First-principles data

When CuHfPSi (P4/nmm) is calculated with PBEsol, the mean density of states in a window of roughly ±0.2 eV centred on E_F is 0.164 states/eV per atom, the VRH shear modulus G is 99.68 GPa, the Young's modulus E in the Hill approximation is 246.7 GPa, the elastic stiffness constant C11 is 296.4 GPa, the elastic stiffness constant C12 is 102.7 GPa and the elastic stiffness constant C13 is 97.78 GPa. When InSb₂Sn (Cmmm) is calculated with mBEEF, the mean density of states in a window of roughly ±0.2 eV centred on E_F is 0.577 states/eV per atom and the Fermi-surface average of v_F is 8.614 10⁵ m/s. When HfInMgPd (F4̄3m) is calculated with PBEsol, the mean density of states in a window of roughly ±0.2 eV centred on E_F is 0.413 states/eV per atom, the VRH shear modulus G is 29.61 GPa, the Young's modulus E in the Hill approximation is 81.45 GPa, the elastic stiffness constant C11 is 123.1 GPa, the elastic stiffness constant C12 is 101.8 GPa and the elastic stiffness constant C44 is 56.99 GPa. When BP (boron phosphide) (P6₃/mmc) (at 2 GPa) is calculated with mBEEF, the mean density of states in a window of roughly ±0.2 eV centred on E_F is 0.221 states/eV per atom and the Fermi-surface average of v_F is 11.06 10⁵ m/s. We ran HSE06 on CGe₃Sn₆ (R3m) (at 6 GPa) and found that its mean density of states in a window of roughly ±0.2 eV centred on E_F is 0.107 states/eV per atom. We ran LDA on BaN₂Ta (R3̄m) and found that its mean density of states in a window of roughly ±0.2 eV centred on E_F is 0.371 states/eV per atom and its Fermi-surface average of v_F is 5.732 10⁵ m/s. We ran rev-vdW-DF2 on AlCaPt₂Sc (I4̄m2) and found that its mean density of states in a window of roughly ±0.2 eV centred on E_F is 0.545 states/eV per atom. When CoNi2InSb (P3m1) is calculated with LDA, the mean density of states in a window of roughly ±0.2 eV centred on E_F is 0.734 states/eV per atom.